DFT results

BEEF-vdW on rev-vdW-DF2 geometries predicts that an ordered monolayer of the aminosilane C22H49NSi (O-H* + R-SiMe2(NMe2) → O-SiMe2R* + HNMe2, R = octadecyl) on hydroxylated monoclinic HfO2(-111), with 2.3 terminal OH and 2.3 bridging OH per nm² (2.29 molecules per nm², 1 per cell) (remark: not checked against measurements) has a reaction energy per molecule (from the uncoated surface and the gas, negative if favourable) of -2.08 eV. RPBE//rev-vdW-DF2 gives η2-CuAl(001) (Al/Cu-terminated, axes b < c < a) with a N(CH3)2 adlayer (cell cross-section 1.23 nm^2) (remark: not checked against measurements) a mean formation energy per adsorbate (0.8 per nm², against CH4(g), NH3(g) and H2(g)) of 1.76 eV, a mean formation energy per adsorbate (1.6 per nm², against CH4(g), NH3(g) and H2(g)) of 1.73 eV and a mean formation energy per adsorbate (5.7 per nm², against CH4(g), NH3(g) and H2(g)) of 2.74 eV.